Calculated properties

Compound  Case  Method  Remark  Result
5-layer stack of InSe in AbbA BccB CaaC BccB AbbA stacking  sites labeled bottom to top, uppercase for anions and lowercase for cations  r2SCAN+rVV10  not checked against measurements  conduction band minimum relative to the vacuum above (at Γ) -4.581 eV; share of the conduction band minimum on layer 1 from the bottom 13 %; share of the conduction band minimum on layer 2 from the bottom 23 %; share of the conduction band minimum on layer 3 from the bottom 28 %; share of the conduction band minimum on layer 4 from the bottom 23 %; share of the conduction band minimum on layer 5 from the bottom 13 %
parallel-stacked bilayer MgCl₂ (AbC AbC)  sites labeled bottom to top, uppercase for anions and lowercase for cations  HSE06 on r2SCAN+rVV10 geometries  not checked against measurements; the conduction edge is a shallow state that may depend on the vacuum's width  conduction band minimum relative to the vacuum above (at Γ) -1.796 eV; share of the conduction band minimum on layer 1 from the bottom 50 %; share of the conduction band minimum on layer 2 from the bottom 50 %